First-principles data

crystal	case	method	remark	binding energy to the surface (negative if bound) [eV]	change in adsorbate binding energy from the clean surface (positive = weakened, negative = strengthened) [eV]
I adatom on Si-terminated PtSi(011) (axes b < a < c) at an Si precoverage of 15.8 nm⁻²	simulation cell of 1.58 nm² in the surface plane	rev-vdW-DF2	this method missed its lab check on clean surfaces; the surface itself rearranges; the layer rearranges into a lower form than its reference; the search may have missed a lower arrangement of the layer	-2.76	-0.04